Computed values

- Zr2GeSiO8 (space group I-4), neutral silicon antisite on the zirconium site (site 2 of 2), periodic cell with 24 atoms: DFT-PBE mean outward shift of the defect site's first shell of neighbours -0.041 Å, largest shift of a host atom 0.356 Å
- Ni2Zn2SbAs (space group P4mm), neutral antimony antisite on the arsenic site, periodic cell with 24 atoms: DFT-PBEsol mean outward shift of the defect site's first shell of neighbours 0.090 Å, largest shift of a host atom 0.110 Å